First-principles data

Within DFT (PBEsol), the (100) surface of BaPb in Cmcm (5.3 Å film) is found to have a surface energy σ of 0.66 J m⁻².
A (112̄0)-oriented surface of CdHgSe₃Zn in P3m1 (6.3 Å film) was studied in PET-MAD-S 1.6 (machine-learned potential), where its surface energy σ equals 0.33 J m⁻².
Within PW91, a (100)-oriented surface of C₃PbSi₂ in Imm2 (6.5 Å film) (remark: doubtful: it includes the strain energy of another functional's geometry) is found to have a surface energy σ of 2.09 J m⁻².
The (11-20) surface of Zn3S2Se in R3m (5.8 Å film) was studied in DFT (PBEsol), where its surface energy σ equals 0.46 J m⁻².
Within DFT-LDA, the (10-10) surface of CsC8 in P6/mmm (4.3 Å film) (remark: doubtful: it includes the strain energy of another functional's geometry) is found to have a surface energy σ of 2.30 J m⁻².
Within DFT (PBEsol), the (111) surface of RuAg2 in Fm-3m (7.2 Å film) (remark: doubtful: it includes the strain energy of another functional's geometry) is found to have a surface energy σ of 0.94 J m⁻².
A (110)-oriented surface of α-ClCs (14.1 Å film) was studied in PBE+D4 (remark: doubtful: it includes the strain energy of another functional's geometry), where its surface energy σ equals 0.21 J m⁻².
Within SevenNet-0 (machine-learned potential), the (11-20) surface of CdHgSTe in R3m (8.7 Å film) is found to have a surface energy σ of 0.07 J m⁻².
The (100) surface of PtCuAl4 in I422 (9.2 Å film) was studied in PET-OMat-S (machine-learned potential), where its surface energy σ equals 1.23 J m⁻².
Within r2SCAN meta-GGA, a (010)-oriented surface of CN₄Si₂ in P2₁/m (5.5 Å film) is found to have a surface energy σ of 0.99 J m⁻².
Within DFT (PBEsol), a (100)-oriented surface of O₄TiV in P4̄2₁m (4.6 Å film) is found to have a surface energy σ of 0.83 J m⁻².
The (10-10) surface of K3P in P63/mmc (9.9 Å film) was studied in DFT (PBE), where its surface energy σ equals 0.37 J m⁻².
A (001)-oriented surface of C₂Ca in Cmcm (9.5 Å film) was studied in DFT-LDA, where its surface energy σ equals 1.66 J m⁻².
Within DFT (PBE), the (001) surface of ScAlO3 perovskite in Pnma (5.0 Å film) is found to have a surface energy σ of 1.53 J m⁻².
A (010)-oriented surface of AgCu₂Ni in P2₁/m (6.6 Å film) was studied in MACE-MPA-0 (machine-learned potential), where its surface energy σ equals 1.20 J m⁻².
Within DFT (PBEsol), a (010)-oriented surface of Al₂B₃P₅ in Cm (6.8 Å film) is found to have a surface energy σ of 1.13 J m⁻².
A (110)-oriented surface of chalcopyrite CuInSe₂ (4.1 Å film) was studied in PET-OMat-S (machine-learned potential), where its surface energy σ equals 0.28 J m⁻².
A (112̄0)-oriented surface of C₂MoSi in R3m (9.3 Å film) was studied in DFT (PBEsol) (remark: doubtful: it includes the strain energy of another functional's geometry), where its surface energy σ equals 2.17 J m⁻².
A (010)-oriented surface of ordered Ge₀.₅Sn₀.₅O₂ in Cmmm (13.1 Å film) was studied in DFT (PBEsol), where its surface energy σ equals 1.11 J m⁻².
A (110)-oriented surface of AlAs (12.2 Å film) was studied in PBEsol+D3(BJ) (remark: doubtful: it includes the strain energy of another functional's geometry), where its surface energy σ equals 1.09 J m⁻².
The (100) surface of TiNbO4 in I-4m2 (5.9 Å film) was studied in DFT (PBEsol), where its surface energy σ equals 0.82 J m⁻².
Within DFT-LDA, a (101̄1)-oriented surface of Cu₂Th in P6/mmm (10.1 Å film) (remark: doubtful: it includes the strain energy of another functional's geometry) is found to have a surface energy σ of 1.43 J m⁻².
A (010)-oriented surface of monoclinic HfO₂ (7.7 Å film) was studied in SevenNet-0 (machine-learned potential), where its surface energy σ equals 2.31 J m⁻².
The (11-20) surface of rhombohedral Sb in R-3m (10.9 Å film) was studied in DFT (PBEsol) (remark: doubtful: it includes the strain energy of another functional's geometry), where its surface energy σ equals 0.48 J m⁻².
Within revPBE, a (001)-oriented surface of ordered Hf₀.₅Zr₀.₅O₂ in P2₁/m (14.3 Å film) (remark: doubtful: it includes the strain energy of another functional's geometry) is found to have a surface energy σ of 1.21 J m⁻².
A (112̄0)-oriented surface of ordered Ga₀.₅Al₀.₅Sb in R3m (8.8 Å film) was studied in r2SCAN meta-GGA (remark: doubtful: it includes the strain energy of another functional's geometry), where its surface energy σ equals 0.60 J m⁻².
Within r2SCAN meta-GGA, a (001)-oriented surface of FeNi₂ in P2/m (12.1 Å film) (remark: doubtful: it includes the strain energy of another functional's geometry) is found to have a surface energy σ of 2.30 J m⁻².
The (110) surface of NiAu in P4/mmm (10.4 Å film) was studied in PET-OMat-S (machine-learned potential), where its surface energy σ equals 1.38 J m⁻².
A (010)-oriented surface of CGeSi₂ in Cm (5.1 Å film) was studied in PET-MAD-S 1.6 (machine-learned potential), where its surface energy σ equals 1.29 J m⁻².
A (112̄0)-oriented surface of ordered AlP₀.₂As₀.₆Sb₀.₂ in R3m (4.0 Å film) was studied in DFT (PBEsol), where its surface energy σ equals 0.62 J m⁻².
Within MACE-MPA-0 (machine-learned potential), a (110)-oriented surface of Cs₂I₆NaSc in Fm3̄m (12.6 Å film) is found to have a surface energy σ of 0.10 J m⁻².
The (110) surface of Na2CdSi in F-43m (12.3 Å film) was studied in DFT (PBE), where its surface energy σ equals 0.30 J m⁻².